{"formula": "rhombohedral MgSi8C8", "sg": "R-3m", "xc": "DFT (r2SCAN)", "formation energy per atom [eV/atom]": -0.25}
{"formula": "hexagonal Zn5O4S", "sg": "P6_3/mmc", "case": "(0001) face", "xc": "DFT (r2SCAN)", "surface energy [J/m²]": 0.24}